Computed values

According to DFT-r2SCAN, Zr4CP3 (Pm-3m) has an E_form of -1.23 eV atom⁻¹. According to PET-MAD-S 1.6 (machine-learned potential), SrZnF5 (C2/c) has an E_form of -2.88 eV atom⁻¹. At the optB88-vdW level, Ba2Ni3Ga (Pmm2) (remark: doubtful: it includes the strain energy of another functional's geometry) shows an E_form of -0.19 eV atom⁻¹. At the DFT-HSE06 level, Sn4Si3C (P3m1) shows an E_form of 0.48 eV atom⁻¹. At the r²SCAN+rVV10 level, RhNi2Al3 (P-3m1) shows an E_form of -0.79 eV atom⁻¹. At the DFT (LDA) level, ZrLiSi (P-6m2) shows an E_form of -0.51 eV atom⁻¹. According to revTPSS, Sr6TiO8 (Fm-3m) (remark: doubtful: it includes the strain energy of another functional's geometry) has an E_form of -2.86 eV atom⁻¹. At the DFT-r2SCAN level, SrMgAu2Si2 (P-3m1) shows an E_form of -0.52 eV atom⁻¹. At the DFT (LDA) level, Cr2GaC (C2/m) (remark: doubtful: it includes the strain energy of another functional's geometry) shows an E_form of -0.05 eV atom⁻¹. According to revTPSS, Mg2CdTe3 (Cc) (remark: doubtful: it includes the strain energy of another functional's geometry) has an E_form of -0.72 eV atom⁻¹. At the DFT-HSE06 level, InGa5PSb5 (P3m1) shows an E_form of -0.21 eV atom⁻¹. At the mBEEF level, Ta2Nb3W (R-3m) shows an E_form of 0.11 eV atom⁻¹. According to optB88-vdW, NbZrTa2N4 (Pmm2) has an E_form of -1.64 eV atom⁻¹. At the AM05 level, Ti4PtPd (P4/mmm) shows an E_form of -0.58 eV atom⁻¹. According to WC, NbPt3 (Pm-3m) has an E_form of -0.53 eV atom⁻¹. According to DFT-HSE06, WZn2Ag (P4/mmm) has an E_form of 0.15 eV atom⁻¹.